Computed values

Q: What does RPBE//r²SCAN+rVV10 give for the reaction GaCl3(g) + NH2* → NH(GaCl2)* + HCl(g) (exchange with a surface group; the two bonds swap partners) at a surface In atom on H/InN(0001), with the reaction site excluded from the H coverage (0.75 ML H coverage, H on an adjacent In, 1.30 nm² surface cell) (remark: not checked against measurements; other bonds change too; the saddle may be that of another motion; the surface rearranged as it relaxed)?
A: The activation barrier relative to an intermediate is 2.24 eV, the apparent activation energy (TS relative to the separated reactants) is 0.46 eV, the reverse reaction barrier measured from an intermediate is 1.05 eV and the overall energy barrier including desorption (largest rise from any state to a later one) is 2.24 eV.

Task: estimate the HSE06 ΔSCF on r²SCAN geometries result for a defect pair of lithium replacing gallium and the oxygen vacancy (LiGa–VO) in beta-Ga<sub>2</sub>O<sub>3</sub> (space group C2/m) (charge 0, on the O site with 3 Ga at 1.84 to 1.94 Å and the Ga site with 4 O at 1.84 to 1.87 Å, atom: Li with 3 O at 1.79 to 1.82 Å, part of the defect) (remark: such values missed their lab check, which had only other elements).
Answer: Li 1s core-level binding energy shift relative to substitutional Li on the Ga site in charge state -2 0.39 eV